First-principles data

- Cs1 Ga1 H3 (C2/m, No. 12): r2SCAN ρ 3.05 g/cc, cohesive energy 2.38 eV/atom